First-principles data

Compound	Space group	Case	Functional	Remark	Result	measured
zinc-blende GeSi	-	germanium-site copper (Cu(Ge)), ordered host, 1×10²⁰ defects per cm³ in charge state -1, excluding free-carrier scattering	r2SCAN + T-matrix and Boltzmann transport	this method missed its lab check on dopants that give free carriers; rough, as its electronic state depends on the k-points; the real, disordered material conducts heat much less well; sensitive to a small gap between the defect's levels	phonon thermal conductivity at 200 K 37.7 W/(m·K); phonon thermal conductivity at 400 K 25.2 W/(m·K); phonon thermal conductivity at 600 K 20.0 W/(m·K)	-
rutile GeO2	P42/mnm	oxygen-site fluorine (F(O)), charge state +1, free-carrier scattering neglected, defect concentration 1 × 10²⁰ cm⁻³, directionally averaged	r2SCAN + T-matrix and Boltzmann transport	this method missed its lab check on dopants that give free carriers; the defect's scattering is probably a little low	phonon thermal conductivity at 200 K 82.0 W/(m·K); phonon thermal conductivity at 400 K 34.6 W/(m·K); phonon thermal conductivity at 600 K 22.0 W/(m·K)	-
GaP	-	gallium-site sodium (Na(Ga)), defects of charge -2 at 1 × 10²⁰ cm⁻³, no scattering by free electrons or holes	PBEsol (partly with r2SCAN force constants) + T-matrix and Boltzmann transport	the same calculation in r2SCAN missed its lab check on dopants that give free carriers; the defect's scattering is probably a little low	phonon thermal conductivity at 200 K 41.6 W/(m·K); phonon thermal conductivity at 400 K 24.0 W/(m·K); phonon thermal conductivity at 600 K 17.4 W/(m·K)	-
zinc-blende SiC	-	nitrogen interstitial (N(i)), uncharged, spin moment 1 μB per defect, 1e20 defects per cm³	r2SCAN + T-matrix and Boltzmann transport	this method missed its lab check; leaves out scattering by the defect's spin or reorientation; may not be converged in the phonon mesh	phonon thermal conductivity at 200 K 364 W/(m·K); phonon thermal conductivity at 400 K 191 W/(m·K); phonon thermal conductivity at 600 K 134 W/(m·K)	-
beta-Si3N4	-	silicon-site indium (In(Si)), charge state -1, free-carrier scattering neglected, defect concentration 1 × 10²⁰ cm⁻³, directionally averaged	PBEsol (partly with r2SCAN force constants) + T-matrix and Boltzmann transport	the same calculation in r2SCAN missed its lab check on dopants that give free carriers; the defect's scattering is probably a little low; may not be converged in the phonon mesh; this method makes the pure crystal's conductivity far too high	phonon thermal conductivity at 200 K 68.3 W/(m·K); phonon thermal conductivity at 400 K 44.1 W/(m·K); phonon thermal conductivity at 600 K 33.2 W/(m·K)	-
GaAs	-	gallium-site carbon (C(Ga)), defects of charge -1 at 1 × 10²⁰ cm⁻³, no scattering by free electrons or holes	r2SCAN + T-matrix and Boltzmann transport	this method missed its lab check on dopants that give free carriers; the defect's scattering is probably a little low	phonon thermal conductivity at 200 K 28.6 W/(m·K); phonon thermal conductivity at 400 K 17.5 W/(m·K); phonon thermal conductivity at 600 K 12.7 W/(m·K)	-
α-Ga2O3	-	gallium vacancies, charge state -3, free-carrier scattering neglected, defect concentration 1 × 10²⁰ cm⁻³, directionally averaged	r2SCAN + T-matrix and Boltzmann transport	this method missed its lab check on dopants that give free carriers; the defect's scattering is probably a little low; the change in the bonds probably reaches beyond the atoms calculated; a lower structure may have been missed; this charge state may not be the stable one	phonon thermal conductivity at 200 K 20.0 W/(m·K); phonon thermal conductivity at 400 K 10.0 W/(m·K); phonon thermal conductivity at 600 K 6.83 W/(m·K)	-
InN	-	indium-site phosphorus (P(In)), charge state +2, free-carrier scattering neglected, defect concentration 1 × 10²⁰ cm⁻³, directionally averaged	r2SCAN + T-matrix and Boltzmann transport	this method missed its lab check on dopants that give free carriers; the defect's scattering is probably a little low	phonon thermal conductivity at 200 K 80.0 W/(m·K); phonon thermal conductivity at 400 K 42.7 W/(m·K); phonon thermal conductivity at 600 K 29.9 W/(m·K)	-
B3 AlP	-	aluminum-site zinc (Zn(Al)), defects of charge -1 at 1 × 10²⁰ cm⁻³, no scattering by free electrons or holes	r2SCAN + T-matrix and Boltzmann transport	this method missed its lab check on dopants that give free carriers; the defect's scattering is probably a little low	phonon thermal conductivity at 200 K 81.3 W/(m·K); phonon thermal conductivity at 400 K 43.8 W/(m·K); phonon thermal conductivity at 600 K 30.5 W/(m·K)	-
ZnInGaO4	R3m	indium vacancies, orientationally averaged, ordered configuration, 1×10²⁰ cm⁻³ defects in the -3 charge state, without scattering by free carriers	PBEsol (partly with r2SCAN force constants) + T-matrix and Boltzmann transport	the same calculation in r2SCAN missed its lab check on dopants that give free carriers; the defect's scattering is probably a little low; the real, disordered material conducts heat much less well; a lower structure may have been missed; this charge state may not be the stable one	phonon thermal conductivity at 200 K 22.9 W/(m·K); phonon thermal conductivity at 400 K 11.9 W/(m·K); phonon thermal conductivity at 600 K 8.12 W/(m·K)	-
diamond-cubic Ge	Fd-3m	Si on Ge's site, neutral, 1e20 defects/cm³	PBEsol (partly with r2SCAN force constants) + T-matrix and Boltzmann transport	the same calculation in r2SCAN missed its lab check; the host's gap nearly or wholly closes in this functional	phonon thermal conductivity at 200 K 69.4 W/(m·K); phonon thermal conductivity at 400 K 33.3 W/(m·K); phonon thermal conductivity at 600 K 21.2 W/(m·K)	-
cubic In2O3	-	oxygen-site carbon (C(O)), defect charge -1, spin moment 1 μB, 1×10²⁰ defects per cm³, phonon-electron scattering not included	r2SCAN + T-matrix and Boltzmann transport	this method missed its lab check on dopants that give free carriers; the defect's scattering is probably a little low; leaves out scattering by the defect's spin or reorientation; the change in the bonds probably reaches beyond the atoms calculated	phonon thermal conductivity at 200 K 19.6 W/(m·K); phonon thermal conductivity at 400 K 8.96 W/(m·K); phonon thermal conductivity at 600 K 6.05 W/(m·K)	-
AlSb	-	antimony-site carbon (C(Sb)), defects of charge -1 at 1 × 10²⁰ cm⁻³, no scattering by free electrons or holes	HSE06 (partly with r2SCAN force constants) + T-matrix and Boltzmann transport	the same calculation in r2SCAN missed its lab check on dopants that give free carriers; the defect's scattering is probably a little low	phonon thermal conductivity at 200 K 36.2 W/(m·K); phonon thermal conductivity at 400 K 21.2 W/(m·K); phonon thermal conductivity at 600 K 15.3 W/(m·K)	-
α-Al2O3	R-3c	vacancy on Al's site, charge -3, no free-carrier scattering, 1e20 defects/cm³, averaged over directions	r2SCAN + T-matrix and Boltzmann transport	this method missed its lab check on dopants that give free carriers; the defect's scattering is probably a little low; the change in the bonds probably reaches beyond the atoms calculated; a lower structure may have been missed; this charge state may not be the stable one	phonon thermal conductivity at 200 K 49.9 W/(m·K); phonon thermal conductivity at 400 K 21.9 W/(m·K); phonon thermal conductivity at 600 K 15.0 W/(m·K)	-
MgO	-	magnesium-site gadolinium (Gd(Mg)), defects of charge +1 at 1 × 10²⁰ cm⁻³, no scattering by free electrons or holes	r2SCAN + T-matrix and Boltzmann transport	this method missed its lab check on dopants that give free carriers; the defect's scattering is probably a little low	phonon thermal conductivity at 200 K 48.9 W/(m·K); phonon thermal conductivity at 400 K 28.2 W/(m·K); phonon thermal conductivity at 600 K 19.3 W/(m·K)	-
monoclinic ZrO2	P21/c	Mg on Zr's site, charge -2, no free-carrier scattering, 1e20 defects/cm³, averaged over directions	r2SCAN + T-matrix and Boltzmann transport	this method missed its lab check on dopants that give free carriers; the defect's scattering is probably a little low; the host's anharmonic force constants fit less well than usual	phonon thermal conductivity at 200 K 13.5 W/(m·K); phonon thermal conductivity at 400 K 7.16 W/(m·K); phonon thermal conductivity at 600 K 5.11 W/(m·K)	-
cubic BAs	F-43m	H on As's site, charge -1, 1 unpaired electron, H relaxed off the site, no free-carrier scattering, 1e20 defects/cm³	r2SCAN + T-matrix and Boltzmann transport	this method missed its lab check on dopants that give free carriers; leaves out scattering by the defect's spin or reorientation	phonon thermal conductivity at 200 K 142 W/(m·K); phonon thermal conductivity at 400 K 88.4 W/(m·K); phonon thermal conductivity at 600 K 70.9 W/(m·K)	-
zinc-blende BP	F-43m	phosphorus-site oxygen (O(P)), 1E20 defects/cm3 of charge -1, O relaxes away from the ideal site, phonon scattering by carriers not included	HSE06 (partly with r2SCAN force constants) + T-matrix and Boltzmann transport	the same calculation in r2SCAN missed its lab check on dopants that give free carriers; from a small supercell, whose images affect the defect strongly	phonon thermal conductivity at 200 K 249 W/(m·K); phonon thermal conductivity at 400 K 122 W/(m·K); phonon thermal conductivity at 600 K 88.9 W/(m·K)	-
rutile SnO2	P42/mnm	tin-site scandium (Sc(Sn)), charge state -1, free-carrier scattering neglected, defect concentration 1 × 10²⁰ cm⁻³, directionally averaged	HSE06 (partly with r2SCAN force constants) + T-matrix and Boltzmann transport	the same calculation in r2SCAN missed its lab check on dopants that give free carriers; the defect's scattering is probably a little low	phonon thermal conductivity at 200 K 68.0 W/(m·K); phonon thermal conductivity at 400 K 30.9 W/(m·K); phonon thermal conductivity at 600 K 19.9 W/(m·K)	-
AlAs	-	arsenic-site chlorine (Cl(As)), defects of charge +2 at 1 × 10²⁰ cm⁻³, no scattering by free electrons or holes	r2SCAN + T-matrix and Boltzmann transport	this method missed its lab check on dopants that give free carriers; the defect's scattering is probably a little low; rough, as an atom is too loosely held to be harmonic	phonon thermal conductivity at 200 K 29.5 W/(m·K); phonon thermal conductivity at 400 K 22.2 W/(m·K); phonon thermal conductivity at 600 K 17.3 W/(m·K)	-
baddeleyite-type HfO2	-	directionally averaged	r2SCAN + Boltzmann transport (3- and 4-phonon and isotope scattering)	not checked against measurements; the host's anharmonic force constants fit less well than usual	phonon thermal conductivity at 200 K 21.7 W/(m·K); phonon thermal conductivity at 300 K 13.0 W/(m·K); phonon thermal conductivity at 400 K 9.48 W/(m·K); phonon thermal conductivity at 600 K 6.29 W/(m·K)	thermal conductivity 1.67 W/(m K) (monoclinic, 311 K)
InP	-	indium-site vanadium, charge state 0, 2 unpaired spins, defect concentration 1e20 cm⁻³	PBEsol (partly with r2SCAN force constants) + T-matrix and Boltzmann transport	the same calculation in r2SCAN missed its lab check; leaves out scattering by the defect's spin or reorientation	phonon thermal conductivity at 200 K 38.8 W/(m·K); phonon thermal conductivity at 400 K 20.7 W/(m·K); phonon thermal conductivity at 600 K 13.5 W/(m·K)	-
AlN	-	nitrogen-site arsenic (As(N)), orientation-averaged, defect charge +2, spin moment 2 μB, concentration 1·10²⁰ cm⁻³, neglecting scattering by free electrons and holes	HSE06 (partly with r2SCAN force constants) + T-matrix and Boltzmann transport	the same calculation in r2SCAN missed its lab check on dopants that give free carriers; the defect's scattering is probably a little low; leaves out scattering by the defect's spin or reorientation; rough, as its electronic state depends on the k-points	phonon thermal conductivity at 200 K 101 W/(m·K); phonon thermal conductivity at 400 K 69.7 W/(m·K); phonon thermal conductivity at 600 K 54.8 W/(m·K)	-
c-BN	-	boron-site molybdenum (Mo(B)), charge state +1, 2 unpaired electrons, free-carrier scattering neglected, defect concentration 1 × 10²⁰ cm⁻³	PBEsol (partly with r2SCAN force constants) + T-matrix and Boltzmann transport	the same calculation in r2SCAN missed its lab check on dopants that give free carriers; the defect's scattering is probably a little low; leaves out scattering by the defect's spin or reorientation; from a small supercell, whose images affect the defect strongly	phonon thermal conductivity at 200 K 388 W/(m·K); phonon thermal conductivity at 400 K 303 W/(m·K); phonon thermal conductivity at 600 K 261 W/(m·K)	-